Relaxed structures from a DFT study of B on N's site at the coherent twin boundary through the cations on (111) in ZrN (Fm-3m)

They can include metastable forms and reference structures, such as a clean host or a free molecule. Learned potentials proposed many of the starting structures, and made any amorphous part.

A guest at one site (BN125Zr126), relaxed in r2SCAN:
252
Lattice="9.7285 0 0 -4.8643 8.4252 0 0 0 37.2119" pbc="T T T"
Zr 1.623 0.937 1.265
Zr 4.864 0.941 1.263
Zr 8.105 0.937 1.265
Zr 0 3.743 1.272
Zr 3.247 3.742 1.263
Zr 6.481 3.742 1.263
Zr -1.623 6.554 1.272
Zr 1.623 6.554 1.272
Zr 4.864 6.551 1.265
N 0 1.865 2.584
N 3.236 1.868 2.587
N 6.492 1.868 2.587
N -1.628 4.677 2.571
N 1.628 4.677 2.571
N 4.864 4.688 2.587
N -3.249 7.493 2.584
N 0 7.496 2.571
N 3.249 7.493 2.584
Zr 0 0 3.905
Zr -1.619 2.821 3.894
Zr 1.619 2.821 3.894
Zr 4.864 2.808 3.894
Zr -3.231 5.612 3.894
Zr 0 5.617 3.864
Zr 3.231 5.612 3.894
Zr -1.611 8.417 3.894
Zr 1.611 8.417 3.894
N 1.636 0.945 5.23
N 8.092 0.945 5.23
N 0 3.756 5.236
N -1.611 6.547 5.236
N 1.611 6.547 5.236
N 4.864 6.536 5.23
N 4.864 0.943 5.254
N 3.249 3.741 5.254
N 6.479 3.741 5.254
Zr 0 1.863 6.587
Zr 3.239 1.87 6.567
Zr 6.49 1.87 6.567
Zr -1.621 4.681 6.559
Zr 1.621 4.681 6.559
Zr 4.864 4.685 6.567
Zr -3.251 7.494 6.587
Zr 0 7.488 6.559
Zr 3.251 7.494 6.587
N -1.636 2.836 7.848
N 1.636 2.836 7.848
N 4.864 2.808 7.837
N -3.226 5.591 7.848
N 0 5.617 7.845
N 3.226 5.591 7.848
N -1.591 8.424 7.848
N 1.591 8.424 7.848
B 0 0 7.898
Zr 0 3.754 9.249
Zr -1.613 6.548 9.249
Zr 1.613 6.548 9.249
Zr 4.864 0.939 9.253
Zr 1.673 0.966 9.251
Zr 8.055 0.966 9.251
Zr 3.246 3.743 9.253
Zr 6.483 3.743 9.253
Zr 4.864 6.493 9.251
N 0 5.617 10.65
N 0 0 10.68
N -1.61 2.828 10.664
N 1.61 2.828 10.664
N 4.864 2.808 10.656
N -3.22 5.617 10.664
N 3.22 5.617 10.664
N -1.61 8.405 10.664
N 1.61 8.405 10.664
Zr 0 1.871 11.93
Zr 3.242 1.872 11.932
Zr 6.487 1.872 11.932
Zr -1.619 4.682 11.938
Zr 1.619 4.682 11.938
Zr 4.864 4.682 11.932
Zr -3.244 7.49 11.93
Zr 0 7.486 11.938
Zr 3.244 7.49 11.93
N 1.622 0.936 13.242
N 4.864 0.939 13.244
N 8.107 0.936 13.242
N 0 3.74 13.247
N 3.245 3.743 13.244
N 6.483 3.743 13.244
N -1.626 6.555 13.247
N 1.626 6.555 13.247
N 4.864 6.552 13.242
Zr 0 0 14.591
Zr 3.243 -0.001 14.595
Zr 6.485 -0.001 14.595
Zr -1.621 2.809 14.595
Zr 1.621 2.809 14.595
Zr 4.864 2.808 14.596
Zr -3.242 5.617 14.595
Zr 0 5.617 14.602
Zr 3.242 5.617 14.595
N 0 1.871 15.914
N 3.243 1.872 15.912
N 6.486 1.872 15.912
N -1.623 4.68 15.916
N 1.623 4.68 15.916
N 4.864 4.681 15.912
N -3.244 7.49 15.914
N 0 7.49 15.916
N 3.244 7.49 15.914
Zr 1.623 0.937 17.226
Zr 4.864 0.937 17.226
Zr 8.106 0.937 17.226
Zr 0 3.744 17.226
Zr 3.243 3.744 17.226
Zr 6.485 3.744 17.226
Zr -1.622 6.553 17.226
Zr 1.622 6.553 17.226
Zr 4.864 6.551 17.226
N 0 0 18.553
N -1.62 2.808 18.554
N 1.62 2.808 18.554
N 4.864 2.808 18.555
N -3.242 5.618 18.554
N 0 5.617 18.554
N 3.242 5.618 18.554
N -1.622 8.424 18.554
N 1.622 8.424 18.554
Zr 0 1.872 19.882
Zr 3.243 1.872 19.882
Zr 6.486 1.872 19.882
Zr -1.622 4.68 19.882
Zr 1.622 4.68 19.882
Zr 4.864 4.68 19.882
Zr -3.243 7.489 19.882
Zr 0 7.49 19.882
Zr 3.243 7.489 19.882
N 1.622 0.936 21.193
N 4.864 0.937 21.194
N 8.107 0.936 21.193
N 0 3.745 21.193
N 3.243 3.744 21.194
N 6.485 3.744 21.194
N -1.621 6.553 21.193
N 1.621 6.553 21.193
N 4.864 6.553 21.193
Zr 0 0 22.514
Zr 3.243 0 22.514
Zr 6.486 0 22.514
Zr -1.621 2.808 22.514
Zr 1.621 2.808 22.514
Zr 4.864 2.808 22.513
Zr -3.243 5.617 22.514
Zr 0 5.617 22.515
Zr 3.243 5.617 22.514
N 0 1.872 23.865
N 3.243 1.872 23.863
N 6.486 1.872 23.863
N -1.622 4.681 23.864
N 1.622 4.681 23.864
N 4.864 4.681 23.863
N -3.243 7.489 23.865
N 0 7.489 23.864
N 3.243 7.489 23.865
Zr 1.622 0.936 25.171
Zr 4.864 0.937 25.171
Zr 8.107 0.936 25.171
Zr 0 3.745 25.171
Zr 3.243 3.744 25.171
Zr 6.485 3.744 25.171
Zr -1.621 6.553 25.171
Zr 1.621 6.553 25.171
Zr 4.864 6.552 25.171
N 0 0 26.452
N 3.243 0 26.451
N 6.486 0 26.451
N -1.621 2.808 26.451
N 1.621 2.808 26.451
N 4.864 2.808 26.452
N -3.243 5.617 26.451
N 0 5.617 26.451
N 3.243 5.617 26.451
Zr 0 1.872 27.853
Zr 3.243 1.872 27.853
Zr 6.486 1.872 27.853
Zr -1.621 4.681 27.853
Zr 1.621 4.681 27.853
Zr 4.864 4.681 27.853
Zr -3.243 7.489 27.853
Zr 0 7.489 27.853
Zr 3.243 7.489 27.853
N 0 0 29.256
N 3.243 -0.001 29.254
N 6.485 -0.001 29.254
N -1.621 2.809 29.254
N 1.621 2.809 29.254
N 4.864 2.808 29.252
N -3.242 5.617 29.254
N 0 5.617 29.25
N 3.242 5.617 29.254
Zr 1.623 0.937 30.528
Zr 4.864 0.937 30.53
Zr 8.105 0.937 30.528
Zr 0 3.747 30.532
Zr 3.244 3.744 30.53
Zr 6.485 3.744 30.53
Zr -1.619 6.552 30.532
Zr 1.619 6.552 30.532
Zr 4.864 6.551 30.528
N 0 1.868 31.837
N 3.241 1.871 31.841
N 6.487 1.871 31.841
N -1.622 4.68 31.839
N 1.622 4.68 31.839
N 4.864 4.683 31.841
N -3.247 7.491 31.837
N 0 7.49 31.839
N 3.247 7.491 31.837
Zr 0 0 33.197
Zr -1.619 2.81 33.192
Zr 1.619 2.81 33.192
Zr 4.864 2.808 33.191
Zr -3.24 5.617 33.192
Zr 0 5.617 33.191
Zr 3.24 5.617 33.192
Zr -1.621 8.422 33.192
Zr 1.621 8.422 33.192
N 1.624 0.938 34.508
N 4.864 0.939 34.51
N 8.104 0.938 34.508
N 0 3.745 34.513
N 3.245 3.743 34.51
N 6.483 3.743 34.51
N 4.864 6.55 34.508
N -1.621 6.553 34.513
N 1.621 6.553 34.513
Zr 0 1.868 35.821
Zr 3.242 1.872 35.823
Zr 6.486 1.872 35.823
Zr -1.623 4.68 35.816
Zr 1.623 4.68 35.816
Zr 4.864 4.681 35.823
Zr -3.246 7.491 35.821
Zr 0 7.491 35.816
Zr 3.246 7.491 35.821
N -1.619 2.81 37.147
N 1.619 2.81 37.147
N 4.864 2.808 37.142
N -3.24 5.618 37.147
N 0 5.617 37.146
N 3.24 5.618 37.147
N -1.621 8.422 37.147
N 1.621 8.422 37.147
N 0 0 37.156

A guest at one site (BN125Zr126), relaxed in r2SCAN:
252
Lattice="9.7285 0 0 -4.8643 8.4252 0 0 0 37.2119" pbc="T T T"
Zr 1.621 6.553 1.23
Zr 1.621 0.936 1.267
Zr 4.874 0.932 1.26
Zr 8.097 0.932 1.26
Zr 6.486 3.745 1.26
Zr -0.002 3.755 1.26
Zr 3.244 3.755 1.26
Zr -1.613 6.546 1.26
Zr 4.856 6.546 1.26
N -0.009 1.878 2.56
N 3.252 1.878 2.56
N 6.486 1.878 2.586
N -1.627 4.678 2.586
N 1.621 4.696 2.567
N 4.87 4.678 2.586
N -3.243 7.478 2.56
N 0.013 7.481 2.567
N 3.23 7.481 2.567
Zr 3.244 -0.001 3.898
Zr 9.728 -0.001 3.898
Zr -1.617 2.806 3.901
Zr 1.621 2.809 3.898
Zr 4.86 2.806 3.901
Zr -3.243 5.622 3.901
Zr 0.008 5.622 3.888
Zr 3.235 5.622 3.888
Zr 1.621 8.416 3.888
B 1.621 0.936 5.239
N 4.896 0.937 5.254
N 8.076 0.937 5.254
N 6.486 3.745 5.26
N -0.017 3.771 5.254
N 3.259 3.771 5.254
N -1.607 6.525 5.254
N 4.85 6.525 5.254
N 1.621 6.553 5.261
Zr 0.004 1.87 6.58
Zr 3.239 1.87 6.58
Zr 6.486 1.876 6.588
Zr -1.625 4.679 6.588
Zr 1.621 4.674 6.567
Zr 4.868 4.679 6.588
Zr -3.243 7.494 6.58
Zr -0.006 7.492 6.567
Zr 3.249 7.492 6.567
N 0.003 5.619 7.849
N 3.24 5.619 7.849
N 1.621 8.421 7.849
N 1.621 2.823 7.873
N 4.883 2.819 7.865
N 8.089 2.819 7.865
N 6.486 5.595 7.865
N -1.608 8.418 7.873
N 4.851 8.418 7.873
Zr 1.621 0.936 9.258
Zr 4.866 0.935 9.26
Zr 8.105 0.935 9.26
Zr 0 3.746 9.26
Zr 3.243 3.746 9.26
Zr 6.486 3.745 9.274
Zr -1.62 6.552 9.26
Zr 1.621 6.553 9.255
Zr 4.863 6.552 9.26
N 6.486 0 10.66
N -1.619 2.807 10.664
N 1.621 2.81 10.662
N 4.862 2.807 10.664
N -3.243 5.62 10.664
N 0 5.617 10.66
N 3.243 5.617 10.66
N -1.62 8.424 10.662
N 4.863 8.424 10.662
Zr 0.002 1.871 11.939
Zr 3.241 1.871 11.939
Zr 6.486 1.871 11.939
Zr -1.62 4.681 11.939
Zr 1.621 4.68 11.936
Zr 4.863 4.681 11.939
Zr -3.243 7.491 11.939
Zr 0 7.489 11.936
Zr 3.243 7.489 11.936
N 1.621 0.936 13.248
N 4.864 0.936 13.246
N 8.107 0.936 13.246
N 0 3.745 13.246
N 3.242 3.745 13.246
N 6.486 3.745 13.243
N -1.621 6.553 13.246
N 1.621 6.553 13.245
N 4.864 6.553 13.246
Zr 0 0 14.598
Zr 3.243 0 14.598
Zr 6.486 0 14.598
Zr -1.622 2.809 14.598
Zr 1.621 2.808 14.598
Zr 4.865 2.809 14.598
Zr -3.243 5.616 14.598
Zr 0 5.617 14.598
Zr 3.242 5.617 14.598
N 0 1.872 15.916
N 3.242 1.872 15.916
N 6.486 1.871 15.916
N -1.621 4.681 15.916
N 1.621 4.681 15.916
N 4.864 4.681 15.916
N -3.243 7.49 15.916
N 0 7.489 15.916
N 3.243 7.489 15.916
Zr 1.621 0.936 17.226
Zr 4.864 0.937 17.226
Zr 8.107 0.937 17.226
Zr 0 3.744 17.226
Zr 3.243 3.744 17.226
Zr 6.486 3.745 17.226
Zr -1.622 6.553 17.226
Zr 1.621 6.553 17.226
Zr 4.865 6.553 17.226
N 0 0 18.555
N 3.243 0 18.555
N 6.486 0 18.555
N -1.622 2.808 18.555
N 1.621 2.809 18.555
N 4.864 2.808 18.555
N -3.243 5.617 18.555
N 0 5.617 18.555
N 3.243 5.617 18.555
Zr 0 1.872 19.883
Zr 3.243 1.872 19.883
Zr 6.486 1.872 19.882
Zr -1.621 4.681 19.882
Zr 1.621 4.681 19.883
Zr 4.864 4.681 19.882
Zr -3.243 7.489 19.883
Zr 0 7.489 19.883
Zr 3.243 7.489 19.883
N 1.621 0.936 21.193
N 4.864 0.936 21.193
N 8.107 0.936 21.193
N 0 3.744 21.193
N 3.243 3.744 21.193
N 6.486 3.745 21.193
N -1.622 6.553 21.193
N 1.621 6.553 21.193
N 4.864 6.553 21.193
Zr 0 0 22.512
Zr 3.243 0 22.512
Zr 6.486 0.001 22.512
Zr -1.622 2.809 22.513
Zr 1.621 2.808 22.512
Zr 4.864 2.809 22.513
Zr -3.243 5.617 22.513
Zr -0.001 5.616 22.512
Zr 3.243 5.616 22.512
N 0 1.872 23.863
N 3.243 1.872 23.863
N 6.486 1.872 23.863
N -1.621 4.681 23.863
N 1.621 4.681 23.863
N 4.864 4.681 23.863
N -3.243 7.489 23.863
N 0 7.489 23.863
N 3.243 7.489 23.863
Zr 1.621 0.936 25.17
Zr 4.864 0.936 25.17
Zr 8.107 0.936 25.17
Zr 0 3.744 25.17
Zr 3.243 3.744 25.17
Zr 6.486 3.745 25.168
Zr -1.622 6.553 25.17
Zr 1.621 6.553 25.169
Zr 4.864 6.553 25.17
N 0 0 26.449
N 3.243 0 26.449
N 6.486 0 26.449
N -1.622 2.809 26.45
N 1.621 2.809 26.449
N 4.864 2.809 26.45
N -3.243 5.617 26.45
N 0 5.617 26.449
N 3.242 5.617 26.449
Zr 0 1.872 27.849
Zr 3.242 1.872 27.849
Zr 1.621 4.681 27.85
Zr -3.243 7.49 27.849
Zr 0 7.489 27.85
Zr 3.243 7.489 27.85
Zr 6.486 1.873 27.85
Zr -1.622 4.68 27.85
Zr 4.865 4.68 27.85
N 0.001 0 29.249
N 3.242 0 29.249
N 1.621 2.807 29.249
N 6.486 0 29.251
N -1.621 2.808 29.252
N 4.864 2.808 29.252
N -3.243 5.617 29.252
N 0 5.617 29.251
N 3.243 5.617 29.251
Zr 1.621 0.936 30.531
Zr 4.864 0.935 30.526
Zr 8.108 0.935 30.526
Zr 0.002 3.745 30.526
Zr 3.241 3.745 30.526
Zr 6.486 3.745 30.527
Zr -1.62 6.554 30.526
Zr 1.621 6.553 30.528
Zr 4.863 6.554 30.526
N -0.003 1.874 31.835
N 3.246 1.874 31.835
N 6.486 1.875 31.835
N -1.623 4.679 31.835
N 1.621 4.68 31.837
N 4.866 4.679 31.835
N -3.243 7.486 31.835
N -0.001 7.489 31.837
N 3.244 7.489 31.837
Zr 0.002 0.001 33.187
Zr 3.24 0.001 33.187
Zr 6.486 0.001 33.185
Zr -1.62 2.807 33.19
Zr 1.621 2.806 33.187
Zr 4.863 2.807 33.19
Zr -3.243 5.619 33.19
Zr -0.001 5.616 33.185
Zr 3.244 5.616 33.185
N 1.621 0.936 34.51
N 4.865 0.934 34.504
N 8.107 0.934 34.504
N 0.002 3.746 34.504
N 3.241 3.746 34.504
N 6.486 3.745 34.5
N -1.619 6.554 34.504
N 1.621 6.553 34.504
N 4.862 6.554 34.504
Zr -0.002 1.874 35.816
Zr 3.245 1.874 35.816
Zr 6.486 1.875 35.816
Zr -1.624 4.679 35.816
Zr 1.621 4.68 35.818
Zr 4.867 4.679 35.816
Zr -3.243 7.486 35.816
Zr -0.001 7.489 35.818
Zr 3.243 7.489 35.818
N 0.005 0.003 37.147
N 3.238 0.003 37.147
N 6.486 0.006 37.136
N -1.617 2.806 37.149
N 1.621 2.803 37.147
N 4.86 2.806 37.149
N -3.243 5.621 37.149
N -0.005 5.614 37.136
N 3.248 5.614 37.136

A guest at one site (BN125Zr126), relaxed in r2SCAN:
252
Lattice="9.7285 0 0 -4.8643 8.4252 0 0 0 37.2119" pbc="T T T"
Zr 1.62 0.935 1.265
Zr 4.866 0.935 1.265
Zr 8.107 0.928 1.258
Zr -0.001 3.745 1.272
Zr 3.243 3.746 1.265
Zr 6.487 3.745 1.272
Zr -1.621 6.551 1.272
Zr 1.628 6.557 1.258
Zr 4.857 6.557 1.258
N -0.025 1.871 2.586
B 3.243 1.872 2.592
N 6.511 1.871 2.586
N -1.621 4.681 2.58
N 1.61 4.703 2.586
N 4.876 4.703 2.586
N -3.256 7.468 2.586
N 0.013 7.468 2.586
N 3.243 7.489 2.583
Zr -1.621 2.82 3.916
Zr 1.618 2.81 3.913
Zr 4.867 2.81 3.913
Zr -3.232 5.611 3.916
Zr -0.01 5.611 3.916
Zr 3.243 5.622 3.906
Zr -1.621 8.421 3.913
Zr 1.626 8.423 3.906
Zr 4.86 8.423 3.906
N 1.612 0.931 5.279
N 4.874 0.931 5.279
N 8.107 0.934 5.261
N -0.017 3.754 5.281
N 3.243 3.755 5.279
N 6.503 3.754 5.281
N -1.621 6.533 5.281
N 1.624 6.554 5.261
N 4.862 6.554 5.261
Zr -0.004 1.873 6.578
Zr 3.243 1.872 6.58
Zr 6.49 1.873 6.578
Zr -1.621 4.681 6.615
Zr 1.619 4.684 6.578
Zr 4.867 4.684 6.578
Zr -3.245 7.485 6.578
Zr 0.002 7.485 6.578
Zr 3.243 7.489 6.578
N 0.001 0 7.852
N 3.243 0.003 7.853
N 6.485 0 7.852
N 1.624 2.807 7.853
N 4.861 2.807 7.853
N 8.107 2.804 7.86
N 0.004 5.619 7.86
N 3.243 5.616 7.852
N 6.482 5.619 7.86
Zr 1.621 0.936 9.255
Zr 4.865 0.936 9.255
Zr 8.107 0.935 9.256
Zr 0.003 3.743 9.257
Zr 3.243 3.745 9.255
Zr 6.483 3.743 9.257
Zr -1.621 6.556 9.257
Zr 1.622 6.553 9.256
Zr 4.863 6.553 9.256
N 0.001 0 10.655
N 3.243 0.001 10.657
N 6.485 0 10.655
N -1.621 2.81 10.658
N 1.622 2.808 10.657
N 4.864 2.808 10.657
N -3.241 5.616 10.658
N -0.001 5.616 10.658
N 3.243 5.616 10.655
Zr 0 1.871 11.941
Zr 3.243 1.872 11.935
Zr 6.486 1.871 11.941
Zr -1.621 4.681 11.94
Zr 1.622 4.682 11.941
Zr 4.864 4.682 11.941
Zr -3.244 7.489 11.941
Zr 0.001 7.489 11.941
Zr 3.243 7.489 11.939
N 1.623 0.937 13.244
N 4.863 0.937 13.244
N 8.107 0.936 13.244
N 0 3.744 13.243
N 3.243 3.743 13.244
N 6.486 3.744 13.243
N -1.621 6.553 13.243
N 1.621 6.553 13.244
N 4.865 6.553 13.244
Zr 3.243 0 14.594
Zr 6.487 -0.001 14.593
Zr 9.727 -0.001 14.593
Zr -1.621 2.808 14.594
Zr 1.622 2.808 14.594
Zr 4.864 2.808 14.594
Zr -3.243 5.617 14.594
Zr 0 5.617 14.594
Zr 3.243 5.618 14.593
N 0 1.872 15.914
N 3.243 1.872 15.915
N 6.486 1.872 15.914
N -1.621 4.681 15.916
N 1.622 4.681 15.914
N 4.864 4.681 15.914
N -3.243 7.489 15.914
N 0 7.489 15.914
N 3.243 7.489 15.916
Zr 1.621 0.936 17.225
Zr 4.864 0.936 17.225
Zr 8.107 0.937 17.225
Zr 0 3.744 17.225
Zr 3.243 3.745 17.225
Zr 6.486 3.744 17.225
Zr -1.621 6.553 17.225
Zr 1.621 6.553 17.225
Zr 4.865 6.553 17.225
N 0 0 18.552
N 3.243 0 18.552
N 6.486 0 18.552
N -1.621 2.808 18.553
N 1.621 2.808 18.552
N 4.864 2.808 18.552
N -3.243 5.617 18.553
N 0 5.617 18.553
N 3.243 5.617 18.552
Zr 0 1.872 19.88
Zr 3.243 1.872 19.879
Zr 6.485 1.872 19.88
Zr -1.621 4.681 19.879
Zr 1.622 4.68 19.88
Zr 4.864 4.68 19.88
Zr -3.243 7.489 19.88
Zr 0 7.489 19.88
Zr 3.243 7.489 19.879
N 1.621 0.936 21.191
N 4.864 0.936 21.191
N 8.107 0.936 21.191
N 0 3.745 21.191
N 3.243 3.745 21.191
N 6.486 3.745 21.191
N -1.621 6.553 21.191
N 1.622 6.553 21.191
N 4.864 6.553 21.191
Zr 0 0 22.511
Zr 3.243 0 22.511
Zr 6.486 0 22.511
Zr -1.621 2.809 22.511
Zr 1.621 2.809 22.511
Zr 4.865 2.809 22.511
Zr -3.243 5.617 22.511
Zr 0 5.617 22.511
Zr 3.243 5.617 22.511
N 0 1.872 23.861
N 3.243 1.872 23.861
N 6.486 1.872 23.861
N -1.621 4.681 23.861
N 1.621 4.681 23.861
N 4.864 4.681 23.861
N -3.243 7.489 23.861
N 0 7.489 23.861
N 3.243 7.489 23.861
Zr 1.622 0.936 25.166
Zr 4.864 0.936 25.166
Zr 8.107 0.936 25.167
Zr 0 3.745 25.167
Zr 3.243 3.744 25.166
Zr 6.486 3.745 25.167
Zr -1.621 6.552 25.167
Zr 1.621 6.553 25.167
Zr 4.864 6.553 25.167
N 0 0 26.448
N 3.243 0.001 26.447
N 6.486 0 26.448
N -1.621 2.808 26.447
N 1.622 2.808 26.447
N 4.864 2.808 26.447
N -3.243 5.617 26.447
N 0 5.617 26.447
N 3.243 5.617 26.448
Zr 0 1.872 27.848
Zr 3.243 1.872 27.849
Zr 6.486 1.872 27.848
Zr -1.621 4.681 27.849
Zr 1.621 4.68 27.848
Zr 4.864 4.68 27.848
Zr -3.243 7.489 27.848
Zr 0 7.489 27.848
Zr 3.243 7.489 27.849
N 3.243 -0.001 29.249
N -1.621 2.809 29.247
N 1.621 2.809 29.249
N 4.865 2.809 29.249
N -3.242 5.616 29.247
N -0.001 5.616 29.247
N 0 0 29.251
N 6.486 0 29.251
N 3.243 5.617 29.251
Zr 1.622 0.937 30.522
Zr 4.863 0.937 30.522
Zr 8.107 0.94 30.52
Zr -0.001 3.745 30.528
Zr 3.243 3.743 30.522
Zr 6.487 3.745 30.528
Zr -1.621 6.552 30.528
Zr 1.618 6.551 30.52
Zr 4.868 6.551 30.52
N -0.001 1.868 31.832
N 3.243 1.872 31.84
N 6.486 1.868 31.832
N -1.621 4.681 31.829
N 1.625 4.683 31.832
N 4.861 4.683 31.832
N -3.247 7.49 31.832
N 0.004 7.49 31.832
N 3.243 7.489 31.831
Zr 0.003 0.002 33.19
Zr 6.482 0.002 33.19
Zr -1.621 2.813 33.183
Zr 1.617 2.811 33.185
Zr 4.868 2.811 33.185
Zr -3.239 5.614 33.183
Zr -0.004 5.614 33.183
Zr 3.243 5.613 33.19
Zr -1.621 8.421 33.185
N 1.626 0.939 34.505
N 4.86 0.939 34.505
N 8.107 0.943 34.495
N 0.004 3.742 34.51
N 3.243 3.739 34.505
N 6.481 3.742 34.51
N 1.615 6.549 34.495
N 4.87 6.549 34.495
N -1.621 6.558 34.51
Zr -0.007 1.867 35.815
Zr 3.243 1.872 35.817
Zr 6.493 1.867 35.815
Zr -1.621 4.681 35.815
Zr 1.623 4.69 35.815
Zr 4.863 4.69 35.815
Zr -3.251 7.486 35.815
Zr 0.008 7.486 35.815
Zr 3.243 7.489 35.784
N 1.608 2.816 37.129
N 4.878 2.816 37.129
N 3.243 5.634 37.134
N -1.621 8.41 37.129
N 1.636 8.417 37.134
N 4.849 8.417 37.134
N -1.621 2.812 37.151
N -3.24 5.615 37.151
N -0.003 5.615 37.151
